crystal & case & method & remark & result \\
\hline
bare TiN(100) & bis(ethylcyclopentadienyl)ruthenium adsorbed on a full inhibitor layer of aniline (bound by aniline → C6H6N* + ½ H2; 4.5 per nm²), less one molecule per cell,, 1.78 nm² cell & r²SCAN+rVV10 & its electronic state is in doubt & min. d(H···H) between adsorbate and inhibitor 2.20 Å; vertical position of the precursor's Ru atom relative to the topmost non-hydrogen atom of the unperturbed layer, positive above 2.0 Å; total Bader charge of the adsorbed molecule 0.00 e \\
Ru (0001), bare & tetrakis(tert-butoxo)hafnium adsorbed on a full inhibitor layer of bis(dimethylamino)dimethylsilane (bound by SiMe2(NMe2)2 → SiC6H17N2* + ½ H2; 1.9 per nm²), A = 1.57 nm² per cell & r²SCAN+rVV10 & - & min. d(H···H) between adsorbate and inhibitor 2.15 Å; vertical position of the precursor's Hf atom relative to the topmost non-hydrogen atom of the unperturbed layer, positive above 2.5 Å; total Bader charge of the adsorbed molecule -0.01 e \\
W (110), bare & tetrakis(ethylmethylamido)hafnium adsorbed on a full inhibitor layer of butylphosphonic acid (bound by BuPO3H2 → PC4H10O3* + ½ H2; 5.4 per nm²), A = 1.48 nm² per cell & r²SCAN+rVV10 & - & min. d(H···H) between adsorbate and inhibitor 2.20 Å; vertical position of the precursor's Hf atom relative to the topmost non-hydrogen atom of the unperturbed layer, positive above 3.0 Å; total Bader charge of the adsorbed molecule 0.01 e \\